Computed values

ωB97X-D3(BJ) run on gaseous InFI⁺, singlet, cation of: fluoroiodoindium finished: In–F distance = 1.864 Å, In–I distance = 2.488 Å, F–In–I interatomic angle = 180 degrees